Simulation summary

[OFR2] Zr3NbGa2C2 [P-3m1, trigonal], P-3m1 order with 17% unlike pairs: density of states within about 0.4 eV of the Fermi level = 0.366 states/eV per atom